First-principles data

tetragonal WPd3Cu2 (space group P4/mmm), point defect Co_Cu, 1 out of 8 by HSE06 hybrid DFT -> electronic DOS in a window of about ±0.4 eV centered on the Fermi energy 0.383 states/eV per atom, spin polarization near the Fermi level -0.82 %, net spin magnetization integrated over the cell 3.029 Bohr magnetons, maximum spin magnetic moment on a single atom 2.625 Bohr magnetons
rhombohedral Zr6ON3 (space group R3) by HSE06 hybrid DFT -> electronic DOS in a window of about ±0.4 eV centered on the Fermi energy 0.297 states/eV per atom
hexagonal tantalum diboride, point defect Y_Ta, 6.25% Y-doped by DFT (PBEsol) -> electronic DOS in a window of about ±0.4 eV centered on the Fermi energy 0.302 states/eV per atom
monoclinic Hf3PTe3 (space group P21/m), point defect Vac_Te^0 (3-fold site), cell size N_atoms = 28 by BEEF-vdW -> electronic DOS in a window of about ±0.4 eV centered on the Fermi energy 0.447 states/eV per atom